First-principles data

Task: estimate the r2SCAN-D4//ωB97X-D3(BJ) result for the gas-phase ion-pair formation e⁻ + CH2FCH2F → CH2F⁺ + CH2F⁻ + e⁻ (parent molecule: 1,2-difluoroethane) (remark: not checked against measurements).
Answer: thermodynamic threshold (T = 0 K) 12.84 eV

Task: estimate the r2SCAN-D4//ωB97X-D3(BJ) result for the reaction BOCl2(g) + e⁻ → BOCl⁺(g) + Cl⁻(g) + e⁻ (remark: not checked against measurements).
Answer: thermodynamic threshold (T = 0 K) 9.98 eV